Relaxed structures from a DFT study of BaTiO3 (P4mm); tetragonal perovskite structure, in tension along [101]

They can include metastable forms, forms that only their symmetry keeps from distorting, and reference structures, such as a clean host or a free molecule. Many lattices were held, and may come from another functional.

The crystal (BaTiO3), relaxed in r2SCAN with its tensile strain held at 1% and its other strains free:
{"group": "Pm", "cell": {"a": 4.061, "b": 3.955, "c": 4.071, "beta": 90.56}, "sites": [["Ba", "1a", 0.9904, 0, 0.9964], ["O", "1a", 0.5099, 0, 0.4763], ["O", "1b", 0.0201, 0.5, 0.481], ["O", "1b", 0.5051, 0.5, 0.9652], ["Ti", "1b", 0.4744, 0.5, 0.513]]}

The crystal (BaTiO3), relaxed in r2SCAN with its tensile strain held at 2.5% and its other strains free:
{"group": "Pm", "cell": {"a": 4.101, "b": 3.932, "c": 4.104, "beta": 91.23}, "sites": [["Ba", "1a", 0.9983, 0, 0.9879], ["O", "1a", 0.4741, 0, 0.5124], ["O", "1b", 0.481, 0.5, 0.0237], ["O", "1b", 0.963, 0.5, 0.5055], ["Ti", "1b", 0.5155, 0.5, 0.4705]]}

The crystal (BaTiO3), relaxed in r2SCAN with its tensile strain held at 1.75% and its other strains free:
{"group": "Pm", "cell": {"a": 4.082, "b": 3.944, "c": 4.087, "beta": 90.9}, "sites": [["Ba", "1a", 0.9971, 0, 0.9889], ["O", "1a", 0.4753, 0, 0.5113], ["O", "1b", 0.4811, 0.5, 0.0223], ["O", "1b", 0.9646, 0.5, 0.5055], ["Ti", "1b", 0.5139, 0.5, 0.472]]}

The crystal (BaTiO3), relaxed in r2SCAN with its tensile strain held at 1.38% and its other strains free:
{"group": "Amm2", "cell": {"a": 3.95, "b": 5.726, "c": 5.8}, "sites": [["Ba", "2a", 0, 0, 0.9967], ["O", "2a", 0, 0, 0.4759], ["O", "4e", 0.5, 0.242, 0.723], ["Ti", "2b", 0.5, 0, 0.5133]]}

The crystal (BaTiO3), relaxed in r2SCAN with its tensile strain held at 5% and its other strains free:
{"group": "Pm", "cell": {"a": 4.164, "b": 3.893, "c": 4.168, "beta": 92.28}, "sites": [["Ba", "1a", 0.0023, 0, 0.9841], ["O", "1a", 0.4699, 0, 0.5164], ["O", "1b", 0.481, 0.5, 0.0283], ["O", "1b", 0.9584, 0.5, 0.5056], ["Ti", "1b", 0.5205, 0.5, 0.4657]]}

The crystal (BaTiO3), relaxed in r2SCAN with its tensile strain held at 7.5% and its other strains free:
{"group": "Pm", "cell": {"a": 4.229, "b": 3.852, "c": 4.236, "beta": 93.2}, "sites": [["Ba", "1a", 0.0066, 0, 0.9795], ["O", "1a", 0.4656, 0, 0.5208], ["O", "1b", 0.481, 0.5, 0.0331], ["O", "1b", 0.9538, 0.5, 0.5056], ["Ti", "1b", 0.5249, 0.5, 0.461]]}

The crystal (BaTiO3), relaxed in r2SCAN with its tensile strain held at 10% and its other strains free:
{"group": "Pm", "cell": {"a": 4.296, "b": 3.811, "c": 4.305, "beta": 94.05}, "sites": [["Ba", "1a", 0.011, 0, 0.9749], ["O", "1a", 0.4619, 0, 0.5247], ["O", "1b", 0.4807, 0.5, 0.0376], ["O", "1b", 0.9494, 0.5, 0.5057], ["Ti", "1b", 0.529, 0.5, 0.457]]}

The crystal (BaTiO3), relaxed in r2SCAN with its tensile strain held at 12.5% and its other strains free:
{"group": "Pm", "cell": {"a": 4.365, "b": 3.771, "c": 4.375, "beta": 94.87}, "sites": [["Ba", "1a", 0.0153, 0, 0.9704], ["O", "1a", 0.4587, 0, 0.5281], ["O", "1b", 0.48, 0.5, 0.0418], ["O", "1b", 0.9451, 0.5, 0.5064], ["Ti", "1b", 0.5329, 0.5, 0.4533]]}

The crystal (BaTiO3), relaxed in r2SCAN with its tensile strain held at 15% and its other strains free:
{"group": "Pm", "cell": {"a": 4.428, "b": 3.733, "c": 4.449, "beta": 95.66}, "sites": [["Ba", "1a", 0.0196, 0, 0.9653], ["O", "1a", 0.4561, 0, 0.531], ["O", "1b", 0.4788, 0.5, 0.0461], ["O", "1b", 0.9415, 0.5, 0.5078], ["Ti", "1b", 0.5359, 0.5, 0.4498]]}

The crystal (BaTiO3), relaxed in r2SCAN with its tensile strain held at 17.5% and its other strains free:
{"group": "Pm", "cell": {"a": 3.965, "b": 3.725, "c": 5.104, "beta": 94.85}, "sites": [["Ba", "1a", 0.9995, 0, 0.9134], ["O", "1a", 0.4694, 0, 0.5432], ["O", "1b", 0.4813, 0.5, 0.0853], ["O", "1b", 0.9714, 0.5, 0.5227], ["Ti", "1b", 0.5104, 0.5, 0.4353]]}

The crystal (BaTiO3), relaxed in r2SCAN with its tensile strain held at 16.25% and its other strains free:
{"group": "Pm", "cell": {"a": 4.456, "b": 3.717, "c": 4.489, "beta": 96.07}, "sites": [["Ba", "1a", 0.0216, 0, 0.9625], ["O", "1a", 0.4552, 0, 0.5322], ["O", "1b", 0.4778, 0.5, 0.0484], ["O", "1b", 0.9401, 0.5, 0.5089], ["Ti", "1b", 0.5372, 0.5, 0.448]]}

The crystal (BaTiO3), relaxed in r2SCAN with its tensile strain held at 16.57% and its other strains free:
{"group": "Pm", "cell": {"a": 4.46, "b": 3.713, "c": 4.501, "beta": 96.19}, "sites": [["Ba", "1a", 0.022, 0, 0.9615], ["O", "1a", 0.4553, 0, 0.5324], ["O", "1b", 0.4776, 0.5, 0.0492], ["O", "1b", 0.9399, 0.5, 0.5093], ["Ti", "1b", 0.5373, 0.5, 0.4476]]}

The crystal (BaTiO3), relaxed in r2SCAN with its tensile strain held at 16.25% and its other strains free:
{"group": "Pm", "cell": {"a": 3.964, "b": 3.74, "c": 5.037, "beta": 94.53}, "sites": [["Ba", "1a", 0.9983, 0, 0.9177], ["O", "1a", 0.4698, 0, 0.5414], ["O", "1b", 0.4827, 0.5, 0.0823], ["O", "1b", 0.9716, 0.5, 0.5221], ["Ti", "1b", 0.5096, 0.5, 0.4365]]}

The crystal (BaTiO3), relaxed in r2SCAN with its tensile strain held at 15.62% and its other strains free:
{"group": "Pm", "cell": {"a": 4.441, "b": 3.725, "c": 4.469, "beta": 95.87}, "sites": [["Ba", "1a", 0.0205, 0, 0.9638], ["O", "1a", 0.4557, 0, 0.5316], ["O", "1b", 0.4783, 0.5, 0.0474], ["O", "1b", 0.9409, 0.5, 0.5084], ["Ti", "1b", 0.5365, 0.5, 0.4488]]}

The crystal (BaTiO3), relaxed in r2SCAN with its tensile strain held at 15.93% and its other strains free:
{"group": "Pm", "cell": {"a": 4.447, "b": 3.721, "c": 4.48, "beta": 95.97}, "sites": [["Ba", "1a", 0.021, 0, 0.963], ["O", "1a", 0.4556, 0, 0.5319], ["O", "1b", 0.4781, 0.5, 0.048], ["O", "1b", 0.9405, 0.5, 0.5087], ["Ti", "1b", 0.5368, 0.5, 0.4485]]}

The crystal (BaTiO3), relaxed in r2SCAN with its tensile strain held at 15.62% and its other strains free:
{"group": "Pm", "cell": {"a": 3.966, "b": 3.747, "c": 5.001, "beta": 94.37}, "sites": [["Ba", "1a", 0.998, 0, 0.9201], ["O", "1a", 0.4701, 0, 0.5407], ["O", "1b", 0.4827, 0.5, 0.0806], ["O", "1b", 0.9718, 0.5, 0.5215], ["Ti", "1b", 0.5093, 0.5, 0.4371]]}

The crystal (BaTiO3), relaxed in r2SCAN with its tensile strain held at 15.31% and its other strains free:
{"group": "Pm", "cell": {"a": 4.433, "b": 3.73, "c": 4.46, "beta": 95.77}, "sites": [["Ba", "1a", 0.02, 0, 0.9645], ["O", "1a", 0.456, 0, 0.5313], ["O", "1b", 0.4785, 0.5, 0.0469], ["O", "1b", 0.9413, 0.5, 0.5082], ["Ti", "1b", 0.5362, 0.5, 0.4492]]}

The crystal (BaTiO3), relaxed in r2SCAN with its tensile strain held at 15% and its other strains free:
{"group": "Pm", "cell": {"a": 3.968, "b": 3.754, "c": 4.964, "beta": 94.22}, "sites": [["Ba", "1a", 0.9976, 0, 0.9227], ["O", "1a", 0.4701, 0, 0.5399], ["O", "1b", 0.483, 0.5, 0.0788], ["O", "1b", 0.9719, 0.5, 0.5209], ["Ti", "1b", 0.5094, 0.5, 0.4378]]}

The crystal (BaTiO3), relaxed in r2SCAN with its tensile strain held at 13.75% and its other strains free:
{"group": "Pm", "cell": {"a": 4.395, "b": 3.752, "c": 4.413, "beta": 95.26}, "sites": [["Ba", "1a", 0.0174, 0, 0.9678], ["O", "1a", 0.4574, 0, 0.5296], ["O", "1b", 0.4795, 0.5, 0.0442], ["O", "1b", 0.9434, 0.5, 0.5071], ["Ti", "1b", 0.5343, 0.5, 0.4513]]}

The crystal (BaTiO3), relaxed in r2SCAN with its tensile strain held at 13.13% and its other strains free:
{"group": "Pm", "cell": {"a": 4.379, "b": 3.761, "c": 4.395, "beta": 95.07}, "sites": [["Ba", "1a", 0.0163, 0, 0.969], ["O", "1a", 0.458, 0, 0.5289], ["O", "1b", 0.4797, 0.5, 0.0431], ["O", "1b", 0.9444, 0.5, 0.5068], ["Ti", "1b", 0.5335, 0.5, 0.4522]]}

The crystal (BaTiO3), relaxed in r2SCAN with its tensile strain held at 14.37% and its other strains free:
{"group": "Pm", "cell": {"a": 4.41, "b": 3.742, "c": 4.432, "beta": 95.46}, "sites": [["Ba", "1a", 0.0185, 0, 0.9664], ["O", "1a", 0.4568, 0, 0.5304], ["O", "1b", 0.4791, 0.5, 0.0452], ["O", "1b", 0.9425, 0.5, 0.5075], ["Ti", "1b", 0.5351, 0.5, 0.4505]]}

The crystal (BaTiO3), relaxed in r2SCAN with its tensile strain held at 14.68% and its other strains free:
{"group": "Pm", "cell": {"a": 4.417, "b": 3.738, "c": 4.441, "beta": 95.57}, "sites": [["Ba", "1a", 0.0191, 0, 0.9656], ["O", "1a", 0.4566, 0, 0.5306], ["O", "1b", 0.4789, 0.5, 0.0458], ["O", "1b", 0.942, 0.5, 0.5077], ["Ti", "1b", 0.5353, 0.5, 0.4502]]}

The crystal (BaTiO3), relaxed in r2SCAN with its tensile strain held at 14.68% and its other strains free:
{"group": "Pm", "cell": {"a": 3.972, "b": 3.757, "c": 4.943, "beta": 94.14}, "sites": [["Ba", "1a", 0.9977, 0, 0.9241], ["O", "1a", 0.4699, 0, 0.5394], ["O", "1b", 0.4834, 0.5, 0.0777], ["O", "1b", 0.9714, 0.5, 0.5207], ["Ti", "1b", 0.5096, 0.5, 0.4381]]}

The crystal (BaTiO3), relaxed in r2SCAN with its tensile strain held at 14.37% and its other strains free:
{"group": "Pm", "cell": {"a": 3.977, "b": 3.761, "c": 4.92, "beta": 94.1}, "sites": [["Ba", "1a", 0.9975, 0, 0.9258], ["O", "1a", 0.47, 0, 0.539], ["O", "1b", 0.4834, 0.5, 0.0765], ["O", "1b", 0.9714, 0.5, 0.5201], ["Ti", "1b", 0.5097, 0.5, 0.4386]]}

The crystal (BaTiO3), relaxed in r2SCAN with its tensile strain held at 14.06% and its other strains free:
{"group": "Pm", "cell": {"a": 4.402, "b": 3.747, "c": 4.423, "beta": 95.37}, "sites": [["Ba", "1a", 0.0181, 0, 0.967], ["O", "1a", 0.4572, 0, 0.5299], ["O", "1b", 0.4794, 0.5, 0.0448], ["O", "1b", 0.9428, 0.5, 0.5073], ["Ti", "1b", 0.5345, 0.5, 0.451]]}

The crystal (BaTiO3), relaxed in r2SCAN with its tensile strain held at 14.06% and its other strains free:
{"group": "Pm", "cell": {"a": 3.98, "b": 3.764, "c": 4.899, "beta": 94.03}, "sites": [["Ba", "1a", 0.9974, 0, 0.9274], ["O", "1a", 0.4699, 0, 0.5386], ["O", "1b", 0.4835, 0.5, 0.0754], ["O", "1b", 0.9713, 0.5, 0.5196], ["Ti", "1b", 0.5099, 0.5, 0.439]]}

The crystal (BaTiO3), relaxed in r2SCAN with its tensile strain held at 13.75% and its other strains free:
{"group": "Pm", "cell": {"a": 3.987, "b": 3.767, "c": 4.873, "beta": 94.0}, "sites": [["Ba", "1a", 0.9974, 0, 0.9295], ["O", "1a", 0.47, 0, 0.5382], ["O", "1b", 0.4832, 0.5, 0.074], ["O", "1b", 0.9712, 0.5, 0.5186], ["Ti", "1b", 0.5102, 0.5, 0.4395]]}

The crystal (BaTiO3), relaxed in r2SCAN with its tensile strain held at 13.44% and its other strains free:
{"group": "Pm", "cell": {"a": 4.386, "b": 3.757, "c": 4.405, "beta": 95.17}, "sites": [["Ba", "1a", 0.0168, 0, 0.9683], ["O", "1a", 0.4577, 0, 0.5293], ["O", "1b", 0.4796, 0.5, 0.0436], ["O", "1b", 0.944, 0.5, 0.507], ["Ti", "1b", 0.5339, 0.5, 0.4518]]}

The crystal (BaTiO3), relaxed in r2SCAN with its tensile strain held at 13.44% and its other strains free:
{"group": "Pm", "cell": {"a": 3.991, "b": 3.771, "c": 4.849, "beta": 93.97}, "sites": [["Ba", "1a", 0.9973, 0, 0.9312], ["O", "1a", 0.4702, 0, 0.5378], ["O", "1b", 0.4832, 0.5, 0.0728], ["O", "1b", 0.9711, 0.5, 0.5182], ["Ti", "1b", 0.5103, 0.5, 0.44]]}

The crystal (BaTiO3), relaxed in r2SCAN with its tensile strain held at 13.13% and its other strains free:
{"group": "Pm", "cell": {"a": 3.998, "b": 3.775, "c": 4.822, "beta": 93.94}, "sites": [["Ba", "1a", 0.9973, 0, 0.9333], ["O", "1a", 0.47, 0, 0.5373], ["O", "1b", 0.4832, 0.5, 0.0713], ["O", "1b", 0.9707, 0.5, 0.5175], ["Ti", "1b", 0.5107, 0.5, 0.4406]]}

The crystal (BaTiO3), relaxed in r2SCAN with its tensile strain held at 12.81% and its other strains free:
{"group": "Pm", "cell": {"a": 4.37, "b": 3.766, "c": 4.386, "beta": 94.97}, "sites": [["Ba", "1a", 0.0158, 0, 0.9696], ["O", "1a", 0.4584, 0, 0.5285], ["O", "1b", 0.4799, 0.5, 0.0426], ["O", "1b", 0.9449, 0.5, 0.5067], ["Ti", "1b", 0.533, 0.5, 0.4526]]}

The crystal (BaTiO3), relaxed in r2SCAN with its tensile strain held at 12.81% and its other strains free:
{"group": "Pm", "cell": {"a": 4.007, "b": 3.778, "c": 4.794, "beta": 93.9}, "sites": [["Ba", "1a", 0.9975, 0, 0.9357], ["O", "1a", 0.4697, 0, 0.5368], ["O", "1b", 0.4832, 0.5, 0.0697], ["O", "1b", 0.9702, 0.5, 0.5166], ["Ti", "1b", 0.5114, 0.5, 0.4412]]}

The crystal (BaTiO3), relaxed in r2SCAN with its tensile strain held at 12.5% and its other strains free:
{"group": "Pm", "cell": {"a": 4.327, "b": 3.771, "c": 4.411, "beta": 94.87}, "sites": [["Ba", "1a", 0.013, 0, 0.9678], ["O", "1a", 0.4597, 0, 0.529], ["O", "1b", 0.4803, 0.5, 0.0443], ["O", "1b", 0.9478, 0.5, 0.5071], ["Ti", "1b", 0.5312, 0.5, 0.4518]]}

The crystal (BaTiO3), relaxed in PBEsol with its tensile strain held at 1% and its other strains free:
{"group": "Pm", "cell": {"a": 4.022, "b": 3.941, "c": 4.024, "beta": 90.54}, "sites": [["Ba", "1a", 0.9914, 0, 0.9951], ["O", "1a", 0.5092, 0, 0.4772], ["O", "1b", 0.0159, 0.5, 0.4807], ["O", "1b", 0.5057, 0.5, 0.9701], ["Ti", "1b", 0.4778, 0.5, 0.509]]}

The crystal (BaTiO3), relaxed in PBEsol with its tensile strain held at 2.5% and its other strains free:
{"group": "Amm2", "cell": {"a": 3.92, "b": 5.673, "c": 5.8}, "sites": [["Ba", "2a", 0, 0, 0.9891], ["O", "2a", 0, 0, 0.5117], ["O", "4e", 0.5, 0.2435, 0.2626], ["Ti", "2b", 0.5, 0, 0.4742]]}

The crystal (BaTiO3), relaxed in PBEsol with its tensile strain held at 1.75% and its other strains free:
{"group": "Amm2", "cell": {"a": 3.931, "b": 5.667, "c": 5.758}, "sites": [["Ba", "2a", 0, 0, 0.9903], ["O", "2a", 0, 0, 0.5104], ["O", "4e", 0.5, 0.2442, 0.2617], ["Ti", "2b", 0.5, 0, 0.4759]]}

The crystal (BaTiO3), relaxed in PBEsol with its tensile strain held at 5% and its other strains free:
{"group": "Amm2", "cell": {"a": 3.883, "b": 5.7, "c": 5.942}, "sites": [["Ba", "2a", 0, 0, 0.0016], ["O", "2a", 0, 0, 0.4703], ["O", "4e", 0.5, 0.2413, 0.7213], ["Ti", "2b", 0.5, 0, 0.5176]]}

The crystal (BaTiO3), relaxed in PBEsol with its tensile strain held at 7.5% and its other strains free:
{"group": "Amm2", "cell": {"a": 3.844, "b": 5.737, "c": 6.083}, "sites": [["Ba", "2a", 0, 0, 0.0062], ["O", "2a", 0, 0, 0.4657], ["O", "4e", 0.5, 0.2391, 0.7188], ["Ti", "2b", 0.5, 0, 0.5224]]}

The crystal (BaTiO3), relaxed in PBEsol with its tensile strain held at 10% and its other strains free:
{"group": "Pm", "cell": {"a": 4.246, "b": 3.804, "c": 4.248, "beta": 94.26}, "sites": [["Ba", "1a", 0.011, 0, 0.9753], ["O", "1a", 0.4618, 0, 0.5249], ["O", "1b", 0.4789, 0.5, 0.0331], ["O", "1b", 0.9535, 0.5, 0.5072], ["Ti", "1b", 0.5268, 0.5, 0.4595]]}

The crystal (BaTiO3), relaxed in PBEsol with its tensile strain held at 12.5% and its other strains free:
{"group": "Pm", "cell": {"a": 4.313, "b": 3.766, "c": 4.315, "beta": 95.1}, "sites": [["Ba", "1a", 0.0158, 0, 0.9706], ["O", "1a", 0.4582, 0, 0.5283], ["O", "1b", 0.4782, 0.5, 0.0373], ["O", "1b", 0.9492, 0.5, 0.508], ["Ti", "1b", 0.5306, 0.5, 0.4558]]}

The crystal (BaTiO3), relaxed in PBEsol with its tensile strain held at 15% and its other strains free:
{"group": "Pm", "cell": {"a": 4.379, "b": 3.73, "c": 4.383, "beta": 95.92}, "sites": [["Ba", "1a", 0.0207, 0, 0.9655], ["O", "1a", 0.4555, 0, 0.531], ["O", "1b", 0.4767, 0.5, 0.0416], ["O", "1b", 0.9451, 0.5, 0.5097], ["Ti", "1b", 0.534, 0.5, 0.4522]]}

The crystal (BaTiO3), relaxed in PBEsol with its tensile strain held at 17.5% and its other strains free:
{"group": "Pm", "cell": {"a": 4.443, "b": 3.698, "c": 4.454, "beta": 96.72}, "sites": [["Ba", "1a", 0.0257, 0, 0.9598], ["O", "1a", 0.4536, 0, 0.5333], ["O", "1b", 0.4746, 0.5, 0.0459], ["O", "1b", 0.9413, 0.5, 0.5119], ["Ti", "1b", 0.5368, 0.5, 0.449]]}

The crystal (BaTiO3), relaxed in PBEsol with its tensile strain held at 20% and its other strains free:
{"group": "Pm", "cell": {"a": 4.501, "b": 3.671, "c": 4.53, "beta": 97.52}, "sites": [["Ba", "1a", 0.0308, 0, 0.9532], ["O", "1a", 0.4525, 0, 0.5351], ["O", "1b", 0.4719, 0.5, 0.0504], ["O", "1b", 0.9379, 0.5, 0.5149], ["Ti", "1b", 0.539, 0.5, 0.4463]]}

The crystal (BaTiO3), relaxed in PBEsol with its tensile strain held at 20% and its other strains free:
{"group": "Pm", "cell": {"a": 3.903, "b": 3.703, "c": 5.19, "beta": 95.6}, "sites": [["Ba", "1a", 0.0033, 0, 0.9022], ["O", "1a", 0.4696, 0, 0.5445], ["O", "1b", 0.479, 0.5, 0.0896], ["O", "1b", 0.9746, 0.5, 0.5299], ["Ti", "1b", 0.5055, 0.5, 0.4339]]}

The crystal (BaTiO3), relaxed in PBEsol with its tensile strain held at 18.75% and its other strains free:
{"group": "Pm", "cell": {"a": 4.472, "b": 3.684, "c": 4.492, "beta": 97.13}, "sites": [["Ba", "1a", 0.0281, 0, 0.9566], ["O", "1a", 0.4529, 0, 0.5343], ["O", "1b", 0.4732, 0.5, 0.0481], ["O", "1b", 0.9397, 0.5, 0.5133], ["Ti", "1b", 0.5382, 0.5, 0.4478]]}

The crystal (BaTiO3), relaxed in PBEsol with its tensile strain held at 19.38% and its other strains free:
{"group": "Pm", "cell": {"a": 4.485, "b": 3.678, "c": 4.512, "beta": 97.33}, "sites": [["Ba", "1a", 0.0295, 0, 0.9548], ["O", "1a", 0.4528, 0, 0.5347], ["O", "1b", 0.4725, 0.5, 0.0492], ["O", "1b", 0.9387, 0.5, 0.5141], ["Ti", "1b", 0.5385, 0.5, 0.4472]]}

The crystal (BaTiO3), relaxed in PBEsol with its tensile strain held at 19.69% and its other strains free:
{"group": "Pm", "cell": {"a": 4.492, "b": 3.675, "c": 4.522, "beta": 97.43}, "sites": [["Ba", "1a", 0.03, 0, 0.954], ["O", "1a", 0.4527, 0, 0.535], ["O", "1b", 0.4721, 0.5, 0.0498], ["O", "1b", 0.9384, 0.5, 0.5147], ["Ti", "1b", 0.5388, 0.5, 0.4466]]}

The crystal (BaTiO3), relaxed in PBEsol with its tensile strain held at 19.06% and its other strains free:
{"group": "Pm", "cell": {"a": 4.478, "b": 3.681, "c": 4.502, "beta": 97.23}, "sites": [["Ba", "1a", 0.0289, 0, 0.9557], ["O", "1a", 0.4529, 0, 0.5345], ["O", "1b", 0.4729, 0.5, 0.0486], ["O", "1b", 0.9391, 0.5, 0.5137], ["Ti", "1b", 0.5383, 0.5, 0.4475]]}

The crystal (BaTiO3), relaxed in PBEsol with its tensile strain held at 18.12% and its other strains free:
{"group": "Pm", "cell": {"a": 4.458, "b": 3.691, "c": 4.472, "beta": 96.92}, "sites": [["Ba", "1a", 0.027, 0, 0.9583], ["O", "1a", 0.4533, 0, 0.5337], ["O", "1b", 0.4739, 0.5, 0.047], ["O", "1b", 0.9404, 0.5, 0.5126], ["Ti", "1b", 0.5373, 0.5, 0.4484]]}

The crystal (BaTiO3), relaxed in PBEsol with its tensile strain held at 18.44% and its other strains free:
{"group": "Pm", "cell": {"a": 4.464, "b": 3.688, "c": 4.483, "beta": 97.03}, "sites": [["Ba", "1a", 0.0278, 0, 0.9574], ["O", "1a", 0.4533, 0, 0.534], ["O", "1b", 0.4736, 0.5, 0.0475], ["O", "1b", 0.9398, 0.5, 0.5131], ["Ti", "1b", 0.5374, 0.5, 0.448]]}

The crystal (BaTiO3), relaxed in PBEsol with its tensile strain held at 17.81% and its other strains free:
{"group": "Pm", "cell": {"a": 4.45, "b": 3.695, "c": 4.463, "beta": 96.82}, "sites": [["Ba", "1a", 0.0264, 0, 0.959], ["O", "1a", 0.4535, 0, 0.5335], ["O", "1b", 0.4742, 0.5, 0.0464], ["O", "1b", 0.9409, 0.5, 0.5123], ["Ti", "1b", 0.5371, 0.5, 0.4487]]}

The crystal (BaTiO3), relaxed in PBEsol with its tensile strain held at 17.5% and its other strains free:
{"group": "Pm", "cell": {"a": 3.903, "b": 3.722, "c": 5.07, "beta": 94.73}, "sites": [["Ba", "1a", 0.9999, 0, 0.9097], ["O", "1a", 0.4708, 0, 0.5433], ["O", "1b", 0.4808, 0.5, 0.0839], ["O", "1b", 0.9758, 0.5, 0.5276], ["Ti", "1b", 0.5047, 0.5, 0.4355]]}

The crystal (BaTiO3), relaxed in PBEsol with its tensile strain held at 16.25% and its other strains free:
{"group": "Pm", "cell": {"a": 4.413, "b": 3.714, "c": 4.417, "beta": 96.32}, "sites": [["Ba", "1a", 0.0232, 0, 0.9628], ["O", "1a", 0.4544, 0, 0.5322], ["O", "1b", 0.4757, 0.5, 0.0436], ["O", "1b", 0.9431, 0.5, 0.5107], ["Ti", "1b", 0.5356, 0.5, 0.4507]]}

The crystal (BaTiO3), relaxed in PBEsol with its tensile strain held at 16.88% and its other strains free:
{"group": "Pm", "cell": {"a": 4.43, "b": 3.706, "c": 4.433, "beta": 96.53}, "sites": [["Ba", "1a", 0.0248, 0, 0.9614], ["O", "1a", 0.454, 0, 0.5326], ["O", "1b", 0.4751, 0.5, 0.0446], ["O", "1b", 0.9419, 0.5, 0.5114], ["Ti", "1b", 0.5362, 0.5, 0.45]]}

The crystal (BaTiO3), relaxed in PBEsol with its tensile strain held at 17.19% and its other strains free:
{"group": "Pm", "cell": {"a": 4.438, "b": 3.702, "c": 4.442, "beta": 96.63}, "sites": [["Ba", "1a", 0.0254, 0, 0.9607], ["O", "1a", 0.4537, 0, 0.5329], ["O", "1b", 0.4748, 0.5, 0.0451], ["O", "1b", 0.9415, 0.5, 0.5117], ["Ti", "1b", 0.5366, 0.5, 0.4496]]}

The crystal (BaTiO3), relaxed in PBEsol with its tensile strain held at 16.57% and its other strains free:
{"group": "Pm", "cell": {"a": 4.422, "b": 3.71, "c": 4.425, "beta": 96.43}, "sites": [["Ba", "1a", 0.0241, 0, 0.9621], ["O", "1a", 0.4542, 0, 0.5324], ["O", "1b", 0.4754, 0.5, 0.0441], ["O", "1b", 0.9424, 0.5, 0.511], ["Ti", "1b", 0.5359, 0.5, 0.4503]]}

The crystal (BaTiO3), relaxed in PBEsol with its tensile strain held at 16.25% and its other strains free:
{"group": "Pm", "cell": {"a": 3.909, "b": 3.732, "c": 5.003, "beta": 94.36}, "sites": [["Ba", "1a", 0.9988, 0, 0.9139], ["O", "1a", 0.4712, 0, 0.5427], ["O", "1b", 0.4818, 0.5, 0.0807], ["O", "1b", 0.9757, 0.5, 0.5259], ["Ti", "1b", 0.5045, 0.5, 0.4368]]}

The crystal (BaTiO3), relaxed in PBEsol with its tensile strain held at 15.62% and its other strains free:
{"group": "Pm", "cell": {"a": 4.396, "b": 3.722, "c": 4.4, "beta": 96.12}, "sites": [["Ba", "1a", 0.0219, 0, 0.9641], ["O", "1a", 0.4549, 0, 0.5317], ["O", "1b", 0.4762, 0.5, 0.0426], ["O", "1b", 0.9441, 0.5, 0.5102], ["Ti", "1b", 0.5348, 0.5, 0.4514]]}

The crystal (BaTiO3), relaxed in PBEsol with its tensile strain held at 15.93% and its other strains free:
{"group": "Pm", "cell": {"a": 4.404, "b": 3.718, "c": 4.409, "beta": 96.22}, "sites": [["Ba", "1a", 0.0227, 0, 0.9634], ["O", "1a", 0.4548, 0, 0.5319], ["O", "1b", 0.4759, 0.5, 0.0432], ["O", "1b", 0.9435, 0.5, 0.5105], ["Ti", "1b", 0.5351, 0.5, 0.4511]]}

The crystal (BaTiO3), relaxed in PBEsol with its tensile strain held at 15.31% and its other strains free:
{"group": "Pm", "cell": {"a": 4.387, "b": 3.726, "c": 4.392, "beta": 96.02}, "sites": [["Ba", "1a", 0.0213, 0, 0.9648], ["O", "1a", 0.4552, 0, 0.5314], ["O", "1b", 0.4764, 0.5, 0.0421], ["O", "1b", 0.9446, 0.5, 0.5099], ["Ti", "1b", 0.5344, 0.5, 0.4518]]}

The crystal (BaTiO3), relaxed in PBEsol with its tensile strain held at 15% and its other strains free:
{"group": "Pm", "cell": {"a": 3.915, "b": 3.746, "c": 4.928, "beta": 94.07}, "sites": [["Ba", "1a", 0.9976, 0, 0.9189], ["O", "1a", 0.4719, 0, 0.5413], ["O", "1b", 0.4821, 0.5, 0.077], ["O", "1b", 0.9764, 0.5, 0.5246], ["Ti", "1b", 0.504, 0.5, 0.4382]]}

The crystal (BaTiO3), relaxed in PBEsol with its tensile strain held at 13.75% and its other strains free:
{"group": "Pm", "cell": {"a": 4.345, "b": 3.747, "c": 4.351, "beta": 95.5}, "sites": [["Ba", "1a", 0.0182, 0, 0.9679], ["O", "1a", 0.4567, 0, 0.5299], ["O", "1b", 0.4777, 0.5, 0.0398], ["O", "1b", 0.9472, 0.5, 0.5088], ["Ti", "1b", 0.5323, 0.5, 0.4537]]}

The crystal (BaTiO3), relaxed in PBEsol with its tensile strain held at 14.37% and its other strains free:
{"group": "Pm", "cell": {"a": 4.36, "b": 3.739, "c": 4.37, "beta": 95.71}, "sites": [["Ba", "1a", 0.0193, 0, 0.9664], ["O", "1a", 0.4562, 0, 0.5305], ["O", "1b", 0.4772, 0.5, 0.0408], ["O", "1b", 0.9463, 0.5, 0.5093], ["Ti", "1b", 0.5331, 0.5, 0.4529]]}

The crystal (BaTiO3), relaxed in PBEsol with its tensile strain held at 14.68% and its other strains free:
{"group": "Pm", "cell": {"a": 4.367, "b": 3.735, "c": 4.379, "beta": 95.82}, "sites": [["Ba", "1a", 0.0198, 0, 0.9658], ["O", "1a", 0.456, 0, 0.5309], ["O", "1b", 0.4769, 0.5, 0.0413], ["O", "1b", 0.9458, 0.5, 0.5097], ["Ti", "1b", 0.5334, 0.5, 0.4524]]}

The crystal (BaTiO3), relaxed in PBEsol with its tensile strain held at 14.37% and its other strains free:
{"group": "Pm", "cell": {"a": 3.922, "b": 3.753, "c": 4.885, "beta": 93.96}, "sites": [["Ba", "1a", 0.9972, 0, 0.9223], ["O", "1a", 0.4715, 0, 0.5402], ["O", "1b", 0.4826, 0.5, 0.0747], ["O", "1b", 0.976, 0.5, 0.5239], ["Ti", "1b", 0.5047, 0.5, 0.4389]]}

The crystal (BaTiO3), relaxed in PBEsol with its tensile strain held at 14.06% and its other strains free:
{"group": "Pm", "cell": {"a": 4.352, "b": 3.743, "c": 4.361, "beta": 95.6}, "sites": [["Ba", "1a", 0.0186, 0, 0.967], ["O", "1a", 0.4564, 0, 0.5301], ["O", "1b", 0.4774, 0.5, 0.0404], ["O", "1b", 0.9468, 0.5, 0.509], ["Ti", "1b", 0.5328, 0.5, 0.4535]]}
